First-principles data

- Ag₂AsNaO₄ (I4̄2m), (100) surface, slab thickness = 7.4 Å: r²SCAN+D3(BJ)-ATM specific surface energy 0.87 J/m²
- Ba5CaO6 (C2/m): vdW-DF-C09 (remark: doubtful: it includes the strain energy of another functional's geometry) ΔH_f -3.02 eV atom⁻¹
- Au₄ScV (P4/mmm): DFT (PBEsol) net spin moment 0.24 μB/atom
- Al₃Ga₄P₇ (I4̄m2), O at the P position (OP) (site 3 of 4), O doping level: 7.14%: DFT (r2SCAN) (remark: doubtful: the cells may differ in a second way, such as a distortion that only some of them made, so their differences needn't come from the stated change) mean distance between the dopant and its 4 nearest neighbours 2.208 Å, relative change in volume per atom -2.450 %
- La6Ni4N6Sb3P (Amm2): hybrid DFT (HSE06) density of electronic states g(E) within roughly 0.4 eV on either side of the Fermi level 0.220 states/eV per atom, formation energy referenced to the I4/mmm phases of La₃Ni₂N₃P₂ and La₃Ni₂N₃Sb₂ 3.007 meV per atom
- Cu₃In (P6₃/mmc): DFT (PBEsol) ΔH_f -0.02 eV atom⁻¹
- Ni₄Zn, thin film exposing the (110) face, roughly 12 Å in thickness, a {210} face of the cubic parent, outermost nickel substituted with copper: DFT (PBEsol) workfunction 4.59 eV
- B₄Co₆MnNi (Amm2): DFT (PBEsol) density of electronic states g(E) within roughly 0.4 eV on either side of the Fermi level 0.959 states/eV per atom, DOS spin polarization near E_F -21.13 %, largest atomic spin magnetic moment 1.882 μB, formation energy referenced to the Fmm2 phases of MnCo₃B₂ and NiCo₃B₂ -6.863 meV per atom
- potassium chromite (KCrO₂) (P6₃/mmc), (112̄0) surface, slab thickness = 6.1 Å: HSEsol (remark: not the ground state) computed E_g 2.05 eV
- palmierite-type Ba₃Nb₂O₈, Cs at the Ba position (CsBa) (4-fold site), substitution level 1/6: DFT (r2SCAN) computed widest gap in the density of states around E_F 5.185 eV, computed HOMO-LUMO energy gap ΔE_HL 0.000 eV
- In₄ScY₃ (P4/mmm): DFT (r2SCAN) ΔH_f -0.60 eV atom⁻¹
- barium hexafluoroiridate(IV) (BaIrF₆) (R3̄m), La at the Ba position (LaBa), substitution level 1/8: DFT (r2SCAN) (remark: doubtful: the run may have ended in a false, metastable or unconverged electronic or spin state) density of electronic states g(E) within roughly 0.4 eV on either side of the Fermi level 0.324 states/eV per atom, DOS spin polarization near E_F -80.92 %
- wolframite-type nickel(II) molybdate, Fe at the Ni position (FeNi), substitution level 1/4: mTASK (remark: not the ground state) net spin magnetisation per cell 10 μB, largest atomic spin magnetic moment 4.091 μB
- LiPbYb (P6̄m2), (112̄0) surface, slab thickness = 7.3 Å: DFT (r2SCAN) (remark: doubtful) density of electronic states g(E) within roughly 0.2 eV on either side of the Fermi level 4.180 states/eV per atom
- monoclinic niobium(IV) telluride, Cd at the Nb position (CdNb) (site 2 of 2), substitution level 1/9: DFT (PBEsol) energy of substitution 2.02 eV
- As₂NiY₂ (P6₃/mmc), (112̄0) surface, slab thickness = 4.0 Å: HSE03 (remark: doubtful: it includes the strain energy of another functional's geometry) specific surface energy 1.22 J/m²